We ran HSE06 hybrid DFT on substitutional P on the Al site (PAl) in α-aluminum(III) oxide (charge +1, spin 1/2, about C3 symmetry, nucleus: Al with 6 O at 1.82 to 2.11 Å, 3.42 Å from the atom with the most spin, mean of 3 alike) (remark: this charge is never the stable one; the isotropic part lacks core polarization) and found that its ²⁷Al principal hyperfine constant Aii (smallest in magnitude) is 4.56 MHz, its aluminum-27 A-tensor principal value ranked second by magnitude is 4.66 MHz and its ²⁷Al principal hyperfine constant Aii (largest in magnitude) is 6.94 MHz.